First-principles data

DFT-HSE06 predicts that Ag replacing Ru (AgRu) in hexagonal Mo2Ru3Ni3 (P-6m2) (1 of 9 replaced) has a substitution energy of 1.72 eV.
DFT-r2SCAN gives Sn replacing Nb (SnNb) in tetragonal NbW3 (P4_2/mmc) (1 of 8 replaced) a substitution energy of 1.35 eV.
r2SCAN+SOC gives Hf replacing Y (HfY) in monoclinic YPdGe2 (P2_1/m) (1 of 8 replaced) (remark: doubtful: it includes the strain energy of another functional's geometry) a substitution energy of 1.86 eV.
DFT-r2SCAN predicts that P replacing C (PC) (site 2 of 4) in triclinic Hf5Ti2C7 (P-1) (1 of 14 replaced) has a substitution energy of 0.90 eV.
DFT-PBEsol gives Hf replacing Zr (HfZr) in trigonal Zr2N2Te (P-3m1) (1 of 12 replaced) a substitution energy of 0.05 eV.
DFT-r2SCAN gives Cd replacing Al (CdAl) in monoclinic Sc4InAlN6 (P2/m) (1 of 4 replaced) a substitution energy of 4.33 eV.
PET-MAD-S 1.6 (machine-learned potential) predicts that Au replacing Pt (AuPt) in monoclinic LaPt2PdSi2 (C2/m) (1 of 8 replaced) has a substitution energy of 1.16 eV.
DFT-HSE06 predicts that Au substituting for Mg in MgAg2Zn (Fm-3m) (1 in 8) (remark: doubtful) has a substitution energy of 0.61 eV.